{"compound": "tetragonal SnIn2ZnSb4 (102) surface", "space_group": "I-42m, tetragonal", "method": "r2SCAN+rVV10", "VBM depth below vacuum [eV]": 4.69}